Simulation summary

compound, system, functional, remark, shortest bond length Si-Ni [Å], longest bond length Si-Ni [Å], bond length Si-Si [Å], bond length Si-S (to the adsorbate) [Å]
clean NiSi(010) surface (indexed in Pnma with b as the shortest axis), "surface Si atom (bonded to 4 Ni and Si, and to S of the adsorbate; level with the adsorbate-free surface's top heavy atom) beside intact adsorbed thiophene, coverage 0.89 per nm²", r²SCAN+rVV10, "the thin slab distorts; the surface is metastable, as it has a lower form", 2.26, 2.40, 2.46, 2.47